DFT results

OFR2 gives a neutral Mo vacancy in Y3MoC3 (Cmcm) (28-atom cell) a density of states within about 0.4 eV of the Fermi level of 0.382 states/eV per atom.
DFT (PBEsol) gives Mg<sub>6</sub>ZnHgSe<sub>6</sub>Te<sub>2</sub> (Cm) a formation energy of -0.94 eV per atom.
rVV10 predicts that a two-dimensional crystal of Ti<sub>2</sub>Pt<sub>3</sub>Se<sub>10</sub> (C2/m) (number of layers: 1) has a cleavage energy of 0.46 J/m².
WC predicts that the (001) face of cobalt phosphoselenide (Pbca) (16.6 Å thin film) has a theoretical band gap of 0.30 eV.
SCAN+rVV10 gives TaCr<sub>2</sub>S<sub>6</sub> (P-31m) a density of states within about 0.4 eV of the Fermi level of 0.369 states/eV per atom, a spin polarisation near the Fermi level of 66.69 % and a largest spin moment on one atom of 2.795 μB.
HSEsol gives La<sub>2</sub>HfO<sub>5</sub> (C2/c) a theoretical widest gap near the Fermi level of 4.775 eV and a theoretical gap between filled and empty levels of 4.775 eV.
AM05 gives a Te<sub>Pb</sub><sup>0</sup> center in Pb<sub>2</sub>CdTe<sub>3</sub> (Immm) (30-atom cell, chemical potentials of the pure elements) (remark: doubtful: it includes the strain energy of another functional's geometry) a formation energy of 1.52 eV.
DFT (r2SCAN) gives the (11-20) face of Co<sub>4</sub>NiCu<sub>2</sub> (R-3m) (4.9 Å thin film) a theoretical band gap of 0.00 eV.
DFT (LDA) gives a Hg<sub>Ga</sub> center in D03 Fe<sub>3</sub>Ga (Fm-3m) (25% Hg substitution) (remark: doubtful: the average over energy may be far from the value at the Fermi level itself, and can even change the other way) a density of states within about 0.4 eV of the Fermi level of 0.924 states/eV per atom and a spin polarisation near the Fermi level of -43.60 %.
DFT (PBEsol) gives an Au<sub>Ca</sub><sup>0</sup> center in CaMg<sub>2</sub>Au<sub>2</sub> (P4/mmm) (30-atom simulation cell) (remark: doubtful: the cell's symmetry or starting geometry may have kept it from a lower structure) a density of states within about 0.4 eV of the Fermi level of 0.425 states/eV per atom.
HSE06+D3 predicts that GaSBr (Pmn2<sub>1</sub>) has a theoretical widest gap near the Fermi level of 3.392 eV and a theoretical gap between filled and empty levels of 3.392 eV.
DFT (r2SCAN) gives a Ba<sub>Sr</sub> center in SrIrRh<sub>2</sub>Ga<sub>4</sub> (R-3m) (substitution level 1/4) a density of states within about 0.4 eV of the Fermi level of 0.381 states/eV per atom.
hybrid DFT (HSE06) gives a neutral Li-on-Ge antisite in LiLuPdGe (F-43m) (32-atom cell) a theoretical widest gap near the Fermi level of 0.386 eV and a theoretical gap between filled and empty levels of 0.000 eV.
DFT (r2SCAN) predicts that Cu2InAlS2Se2 (C2) has an electron effective mass of 0.15 electron masses.
SevenNet-0 (machine-learned potential) gives the (101) face of RhAuIn<sub>4</sub> (P4/mmm) (3.7 Å thin film) a surface energy of 0.54 J/m².
r2SCANh gives Ag substituting for Cu in CuInSi2O6 (R3) (1 in 4) a theoretical gap between filled and empty levels of 1.429 eV.